## MoSSe (space group R3m)
r2SCAN+D3(BJ)+SOC results
orientationally averaged effective hole mass (harmonic average): 0.861 m₀

## Fe6CoPt2Ni(1 1 0) surface (space group P4mm), thickness t = 5.8 Å
DFT-r2SCAN results
N(E) within ~0.2 eV of E_F: 0.617 states/eV per atom
highest spin moment of any atom: 3.446 Bohr magnetons

## YFeF6(0 0 1) surface (space group Fm-3m), thickness t = 8.2 Å
DFT-HSE06 results
ionization potential (IP): 10.09 eV

## Mg14YMn (space group P-6m2)
MVS results
N(E) within ~0.4 eV of E_F: 0.417 states/eV per atom
spin polarization near the Fermi level: -10.04 %
highest spin moment of any atom: 4.268 Bohr magnetons

## Ca2PtAs2 (space group C2/m)
DFT-PBEsol results
wavenumber of the lowest-lying optical phonon at the Brillouin zone centre (negative if imaginary): 32.34 cm⁻¹

## Na2AuCoO4(0 1 0) surface (space group Amm2), thickness t = 5.4 Å
PBEsol+U results
remark: not the ground state; doubtful: it includes the strain energy of another functional's geometry
γ_surf: 0.02 J/m^2

## TiV5Mn4 (space group P4/mmm), (101) surface, 11.2 Å film
DFT-r2SCAN results
average distance from each atom to its closest neighbor: 2.408 Å
vertical distance between the film's topmost and bottommost nuclei: 10.55 Å
smallest interatomic separation: 2.180 Å

## Ag2CdGeS4 (space group Pmn21), Fe substituting for Ag, 1 in 8
MACE-MPA-0+D3(BJ) (machine-learned potential) results
substitution energy E_sub: 0.12 eV

## IrRh2Pt(1 1 0) surface (space group P4/mmm), thickness t = 3.8 Å
HSEsol+SOC results
calculated bandgap: 0.00 eV

## MoO2Cl2 (space group Pmc21), 2D form, 2-layer
mTASK results
E_vac − E_CBM: 5.68 eV

## orthorhombic MgSiN2, Au-on-Si substitution, with 6.25% gold
TASK results
net spin magnetisation per cell: 3 Bohr magnetons
highest spin moment of any atom: 0.783 Bohr magnetons

## Hf2SnS5Se, neutral Se-on-S antisite (site 2 of 5) in a sheet, 27-atom supercell
HSEsol results
calculated largest eigenvalue gap in the neighborhood of the Fermi level: 1.584 eV
calculated electronic gap between occupied and empty levels: 1.584 eV

## MgCdSSe (space group P3m1), neutral H in an interstitial position, 48-atom supercell
DFT-HSE06 results
calculated largest eigenvalue gap in the neighborhood of the Fermi level: 1.814 eV
calculated electronic gap between occupied and empty levels: 0.000 eV

## MnPtAl (space group P63/mmc), (11-20) surface, 6.4 Å film
DFT-PBEsol results
N(E) within ~0.2 eV of E_F: 0.781 states/eV per atom
spin polarization near the Fermi level: -49.47 %
highest spin moment of any atom: 3.566 Bohr magnetons

## LaYAuSi3 (space group Fmmm)
AM05 results
N(E) within ~0.4 eV of E_F: 0.353 states/eV per atom

## CoCr2Te4, (001)-cut slab, ≈12-Å-thick layer with the outermost Te substituted by Se, indices in the ordered crystal's lattice basis
DFT-HSE06 results
calculated bandgap: 0.00 eV